polar o-phase (Pca21) Hf₀.₅Zr₀.₅O₂ (111) layer between two grounded Pt (111) contacts, 6 cation planes thick, ordered alloy, fcc Pt strained to fit the film, abrupt single-domain model, polarization counted from cubic fluorite, with La in place of all the outermost cations and 1/2 O removed for each outermost cation at its top interface, polarized toward the top interface | LDA on r2SCAN+rVV10 geometries (remark: not checked against measurements; an electrode reconstructed; an electrode reconstructed in the reference capacitor) | change in electron barrier height at the top interface relative to the stoichiometric interface 0.54 eV
orthorhombic (Pca2_1) Hf₀.₅Zr₀.₅O₂(001) ferroelectric capacitor with W(110) electrodes at zero bias, 8 cation monolayers, ordered alloy, bcc W adapted to the film's in-plane lattice, sharp single-domain model, polarization taken relative to cubic fluorite, top interface with all outermost cations substituted by V and 1/2 additional O per outermost cation, polarization pointing from the top interface toward the bottom | RPBE on r2SCAN+rVV10 geometries (remark: not checked against measurements; sensitive to spin) | change in electron barrier height at the top interface relative to the stoichiometric interface 0.45 eV